DFT results

monoclinic HfO2 (P21/c), Ba on Hf's site next to Nb on Hf's site, charge -2, spin 1/2, about C1 symmetry, nucleus: O with 1 Hf at 1.99 Å, 1 Nb at 1.99 Å and 1 Ba at 2.55 Å, 1.99 Å from the atom with the most spin | DD-PBE0 on HSE06 geometries (remark: the sign means little, as η is near 1) | ¹⁷O quadrupole coupling constant -2.12 MHz
zircon-type ZrSiO$_{4}$, complex formed by an oxygen vacancy and the hydrogen interstitial, charge 0, spin 1/2, about Cs symmetry, nucleus: O with 1 Si at 1.63 Å and 2 Zr at 2.18 to 2.20 Å, 2.18 Å from the atom with the most spin | r2SCAN on HSE06 geometries (remark: this charge is never the stable one; the sign means little, as η is near 1) | ¹⁷O quadrupole coupling constant 2.67 MHz
ordered Hf$_{0.5}$Zr$_{0.5}$O$_{2}$ (Pc, #7), complex formed by a substitutional aluminum impurity at the hafnium site and a substitutional carbon impurity at the oxygen site, polar orthorhombic phase, Hf and Zr in alternate (001) planes, charge 0, spin 1/2, on the O site with 2 Hf and 1 Zr at a mean 2.11 Å, about C1 symmetry, nucleus: O with 1 C at 1.47 Å, 1 Hf at 2.11 Å and 2 Zr at 2.25 to 2.78 Å, 1.47 Å from the atom with the most spin | r2SCAN on HSE06 geometries | ¹⁷O quadrupole coupling constant -7.20 MHz | N↑ − N↓ in the atom's Voronoi cell 0.067 electrons
corundum (aluminum(III) oxide), complex formed by a substitutional magnesium impurity at the aluminum site and a substitutional zirconium impurity at the aluminum site, charge -1, spin 1/2, about C1 symmetry, nucleus: O with 3 Al at 1.82 to 1.94 Å and 1 Zr at 2.09 Å, 2.09 Å from the atom with the most spin | r2SCAN on HSE06 geometries | ¹⁷O quadrupole coupling constant -2.67 MHz | N↑ − N↓ in the atom's Voronoi cell 0.063 electrons
quartz (silicon(IV) oxide) (P3$_{2}$21, #154), complex formed by a substitutional carbon impurity at the silicon site and a substitutional zirconium impurity at the silicon site, charge +1, spin 1/2, about C1 symmetry, nucleus: O with 1 C at 1.30 Å and 1 Si at 1.69 Å, 2.74 Å from the atom with the most spin | r2SCAN on HSE06 geometries | ¹⁷O quadrupole coupling constant -8.75 MHz | N↑ − N↓ in the atom's Voronoi cell 0.015 electrons
hexagonal lanthanum sesquioxide (P$\bar{3}$m1, #164), complex formed by a substitutional nitrogen impurity at the oxygen site and a substitutional nitrogen impurity at the oxygen site, charge +3, spin 1/2, on the O site with 4 La at a mean 2.39 Å and the O site with 4 La at a mean 2.39 Å, about Ci symmetry, nucleus: O with 4 La at 2.37 to 2.45 Å, 2.86 Å from the atom with the most spin, mean of 2 alike | r2SCAN on HSE06 geometries | ¹⁷O quadrupole coupling constant -0.52 MHz | N↑ − N↓ in the atom's Voronoi cell 0.013 electrons
anatase (titanium(IV) oxide), complex formed by a substitutional fluorine impurity at the oxygen site and a substitutional yttrium impurity at the titanium site, charge +1, spin 1/2, about C2v symmetry, nucleus: O with 3 Ti at 1.92 to 1.99 Å, 2.69 Å from the atom with the most spin, mean of 4 alike | HSE06 hybrid DFT (remark: a lower, rearranged state exists; the sign means little, as η is near 1) | ¹⁷O quadrupole coupling constant 1.18 MHz | nuclear quadrupole coupling asymmetry η 0.96
wurtzite ZnO (P63mc), Os on Zn's site, charge +1, spin 3/2, about Cs symmetry, nucleus: O with 3 Zn at 1.95 to 2.07 Å and 1 Os at 1.96 Å, 1.96 Å from the atom with the most spin, mean of 2 alike | r2SCAN on HSE06 geometries (remark: the ground state is unsure; the sign means little, as η is near 1) | ¹⁷O quadrupole coupling constant -1.62 MHz
cubic yttrium sesquioxide, complex formed by a substitutional nitrogen impurity at the oxygen site and a substitutional nitrogen impurity at the oxygen site, charge -1, spin 1/2, about C2 symmetry, nucleus: O with 4 Y at 2.28 to 2.32 Å, 4.59 Å from the atom with the most spin, mean of 2 alike | r2SCAN on HSE06 geometries (remark: this charge is never the stable one) | ¹⁷O quadrupole coupling constant -0.78 MHz | N↑ − N↓ in the atom's Voronoi cell 0.011 electrons
m-zirconium(IV) oxide, complex formed by a substitutional gallium impurity at the zirconium site and a substitutional lanthanum impurity at the zirconium site, charge -1, spin 1/2, about C1 symmetry, nucleus: O with 1 Ga at 1.93 Å, 1 O at 2.12 Å, 1 Zr at 2.13 Å and 1 La at 2.48 Å, 2.12 Å from the atom with the most spin | HSE06 hybrid DFT (remark: this charge is never the stable one; the sign means little, as η is near 1) | ¹⁷O quadrupole coupling constant 6.83 MHz | nuclear quadrupole coupling asymmetry η 0.94
tetragonal rutile tin(IV) oxide, substitutional tungsten impurity at the tin site, charge +1, spin 1/2, about D2h symmetry, nucleus: O with 3 Sn at 2.05 to 2.06 Å, 4.98 Å from the atom with the most spin, mean of 4 alike | HSE06 hybrid DFT (remark: sensitive to the k-mesh) | ¹⁷O quadrupole coupling constant 6.66 MHz | nuclear quadrupole coupling asymmetry η 0.08 | N↑ − N↓ in the atom's Voronoi cell 0.003 electrons | l = 1 component of the spin population in the atom's PAW sphere 0.002 electrons
HfSiO4 (I41/amd), Cu on Hf's site, charge 0, spin 3/2, about Cs symmetry, nucleus: O with 1 Si at 1.63 Å, 1 Cu at 1.99 Å and 1 Hf at 2.14 Å, 1.99 Å from the atom with the most spin, mean of 2 alike | r2SCAN on HSE06 geometries (remark: a lower, rearranged state exists; the ground state is unsure) | ¹⁷O quadrupole coupling constant 5.07 MHz | N↑ − N↓ in the atom's Voronoi cell 0.224 electrons
tetragonal SrTiO3 (I4/mcm), Pt on Ti's site, charge +1, spin 1/2, about C1 symmetry, nucleus: O with 1 Pt at 1.95 Å, 1 Ti at 2.01 Å and 2 Sr at 2.65 to 2.69 Å, 1.95 Å from the atom with the most spin | r2SCAN on HSE06 geometries (remark: some of the distortion may be the host's own) | ¹⁷O quadrupole coupling constant -6.63 MHz | N↑ − N↓ in the atom's Voronoi cell 0.093 electrons
MgO (Fm-3m), Li on Mg's site, charge 0, spin 1/2, about C4v symmetry, nucleus: O with 5 Mg at 2.14 to 2.21 Å and 1 Li at 2.30 Å, with the most spin | r2SCAN on HSE06 geometries (remark: HSE06, which gave the structure, may spread the hole too far) | ¹⁷O quadrupole coupling constant -8.04 MHz | N↑ − N↓ in the atom's Voronoi cell 0.423 electrons
monoclinic gallium sesquioxide, complex formed by a substitutional iron impurity at the gallium site and a substitutional hafnium impurity at the gallium site, charge +1, spin 5/2, on the Ga site with 6 O at a mean 2.00 Å and the Ga site with 6 O at a mean 2.00 Å, about C1 symmetry, nucleus: O with 2 Ga at 1.84 to 1.95 Å and 1 Fe at 1.92 Å, 1.92 Å from the atom with the most spin | r2SCAN on HSE06 geometries | ¹⁷O quadrupole coupling constant 3.90 MHz | N↑ − N↓ in the atom's Voronoi cell 0.180 electrons
bixbyite diindium trioxide, complex formed by a substitutional magnesium impurity at the indium site and a substitutional zinc impurity at the indium site, charge -1, spin 1/2, on the In site with 6 O at a mean 2.18 Å and the In site with 6 O at a mean 2.19 Å, about C1 symmetry, nucleus: O with 2 In at 2.17 to 2.26 Å and 1 Mg at 2.18 Å, with the most spin | r2SCAN on HSE06 geometries (remark: this charge is never the stable one) | ¹⁷O quadrupole coupling constant -12.3 MHz | N↑ − N↓ in the atom's Voronoi cell 0.769 electrons
rutile GeO2 (P42/mnm), Ru on Ge's site, charge +1, spin 3/2, about D2h symmetry, nucleus: O with 3 Ge at 1.87 to 1.92 Å, 4.41 Å from the atom with the most spin, mean of 8 alike | r2SCAN on HSE06 geometries | ¹⁷O quadrupole coupling constant 7.77 MHz | N↑ − N↓ in the atom's Voronoi cell 0.004 electrons